{"formula": "trigonal HgMgTe₂", "sg": "P3m1", "case": "at 1 GPa", "xc": "DFT (r2SCAN)", "computed band gap [eV]": 0.68}
{"formula": "rhombohedral ZnGePAs", "sg": "R3m", "case": "at 2 GPa", "xc": "DFT-PBEsol", "electronic DOS in a window of about ±0.2 eV centered on the Fermi energy [states/eV per atom]": 0.078}
{"formula": "tetragonal GaAg₂Y₃", "sg": "P4/mmm", "xc": "hybrid DFT (HSE06)", "E_form [eV atom⁻¹]": -0.47}
{"formula": "trigonal TlCdCsCl₆", "sg": "P312", "xc": "MS-PBEl", "volume [Å3/atom]": 37.1}
{"formula": "β-tellurium(VI) oxide", "case": "-1.6% biaxial strain in the (10-10) plane", "xc": "DFT (r2SCAN)", "lowest ω_opt(Γ) (< 0 if imaginary) [cm⁻¹]": 223.8, "⟨ε_∞⟩": 4.466, "direction-averaged n(0)": 2.113}
{"formula": "TeSeO4", "sg": "C2221", "xc": "DFT-PBEsol", "θ_D from elastic constants [K]": 249.5}
{"formula": "orthorhombic MnWNbTa", "sg": "Imm2", "xc": "r2SCAN+rVV10", "computed band gap [eV]": 0.00}
{"formula": "Mg2CdSe2Te", "sg": "Cmc21", "case": "-2% uniaxial strain along [100]", "xc": "DFT (r2SCAN)", "lowest ω_opt(Γ) (< 0 if imaginary) [cm⁻¹]": 41.00, "⟨ε_∞⟩": 5.164, "direction-averaged n(0)": 2.272}
{"formula": "rhombohedral Hg₅SSe₃Te", "sg": "R3m", "xc": "PET-MAD-S 1.6 (machine-learned potential)", "VRH shear modulus G [GPa]": 13.08, "E_VRH [GPa]": 35.79, "elastic tensor component C11 [GPa]": 67.22, "elastic tensor component C12 [GPa]": 35.33, "elastic tensor component C13 [GPa]": 31.44, "elastic tensor component C33 [GPa]": 74.66}
{"formula": "tetragonal SnLaAl", "sg": "I4/mmm", "xc": "DFT (r2SCAN)", "remark": "doubtful: the average over energy may be far from the value at the Fermi level itself, and can even change the other way", "electronic DOS in a window of about ±0.2 eV centered on the Fermi energy [states/eV per atom]": 0.566}
{"formula": "rhombohedral Sn₃Si₄Ge₇", "sg": "R3m", "xc": "hybrid DFT (HSE06)", "remark": "doubtful", "computed lowest direct bandgap [eV]": 0.230}
{"formula": "monoclinic InAg₂Zr", "sg": "P2/m", "xc": "DFT-PBEsol", "ρ(300 K) [μΩ cm]": 17.2}